Calculated properties

compound & space group & system & theory & remark & result \\
\hline
intermetallic Sr2InGa7 & P-4m2, tetragonal & (001) facet, Sr-terminated, with Ga and 2 Ga beneath & r2SCAN & - & work function 2.37 eV \\
barium lutetium oxide (Ba3Lu4O9) & R3, rhombohedral & V_O center, 9b (0.0, 0.54, 0.58) & r2SCAN with HSE06 band edges & further charges may be stable & zero phonon line (hole capture at charge +1) 3.13 eV; relaxation energy (hole capture at charge +1) 1.02 eV; mean phonon energy (hole capture at charge +1) 38 meV; lower bound on the Huang Rhys factor (hole capture at charge +1) 27.0; classical barrier to nonradiative capture (hole capture at charge +1) 1.10 eV; emission peak if radiative (hole capture at charge +1) 2.11 eV \\
aluminum nitride (AlN) & - & interstitial sodium (Na_i) diffusion, wurtzite, 1+ charge state & CCSD(T) embedded in RPA+ & r2SCAN's barrier changed by +0.40 eV from the smaller supercell to the larger, so it may not be converged in the cell's size; r2SCAN's value in the smaller cell, where this and the later corrections are taken, differs from the larger cell's by 0.42 eV; this method missed its lab check & migration barrier (within the (0 0 1) plane) 1.58 eV \\
cesium manganese tin telluride (Cs2MnSnTe4) & Fddd, orthorhombic & (001) facet, Cs-terminated, with 2 Te beneath & r2SCAN+rVV10 & - & surface energy 0.18 J/m2 \\
lanthanum platinum oxide (LaPtO3) & Pbcm, orthorhombic & (110) facet, terminated by 2 O, with La beneath, from the bulk band edges & HSE06 & - & ionization energy 5.26 eV \\
strontium tantalum nitride (Sr2TaN3) & C2/c, monoclinic & vanadium dopant on a tantalum site & r2SCAN with HSE06 band edges & further charges may be stable & emission width at 300 K (hole capture at charge -1) 0.52 eV \\
α-GdB3O6 & - & (010) facet, terminated by 2 B, with 2 O beneath & r2SCAN & - & moment within spheres of topmost atoms (Gd) 6.88 μB \\
zirconium niobium oxide (ZrNbO4) & I4_1md, tetragonal & (110) facet, terminated by 2 O, with ZrNb beneath & r2SCAN & - & moment within spheres of topmost atoms (Nb) 0.16 μB \\
gadolinium titanium oxide (GdTi2O5) & Pbam, orthorhombic & (101) facet, Ti-terminated, with GdO2, pattern: 2 of 2 that end so beneath, from the bulk band edges & r2SCAN+U & - & ionization energy 3.18 eV \\
cesium niobium nitride (CsNbN2) & Fd-3m, cubic & (110) facet, terminated by a half-occupied layer of N, with CsNbN beneath, from the bulk band edges & r2SCAN & - & electron affinity 0.71 eV \\
Zn(VxAl1−x)2O4 (x = 0.25) & I4_1/amd, tetragonal & randomly mixed alloy & r2SCAN+U & - & mean sizes of spin moments in atomic spheres (V) 1.53 μB \\
USb2O6 & C2/m & (001) surface, ending in O over Sb, from the bulk band edges & HSE06 & - & ionization energy 6.13 eV \\
russellite Bi2WO6 & - & N_O center, Wyck. 4a, frac. coords. 0.23 0.27 0.85 & r2SCAN with HSE06 band edges & further charges may be stable & zero phonon line (electron capture at charge 0) 2.23 eV; relaxation energy (electron capture at charge 0) 0.89 eV; mean phonon energy (electron capture at charge 0) 66 meV; lower bound on the Huang Rhys factor (electron capture at charge 0) 13.6; classical barrier to nonradiative capture (electron capture at charge 0) 0.51 eV; emission peak if radiative (electron capture at charge 0) 1.34 eV \\
Eu2PI & R-3m & (10-11) surface, ending in I over Eu and, on the other side, ending in Eu over P & r2SCAN+rVV10 & - & mean surface energy 0.84 J/m²; mean tensile surface stress averaged over directions 0.3 N/m \\
FePt5 & Cmmm & (131) surface, ending in FePt5 over FePt5 & r2SCAN & - & surface energy 1.76 J/m2 \\
α-Al2O3 & R-3c, rhombohedral & nearest-neighbor Ga_Al–Zn_Al pair & r2SCAN & - & binding energy (positive if they attract) (Ga_Al(0) + Zn_Al(+1) → Ga_Al–Zn_Al(+1)) 0.02 eV; binding energy (positive if they attract) (Ga_Al(0) + Zn_Al(0) → Ga_Al–Zn_Al(0)) 0.01 eV; binding energy (positive if they attract) (Ga_Al(0) + Zn_Al(-1) → Ga_Al–Zn_Al(-1)) 0.00 eV \\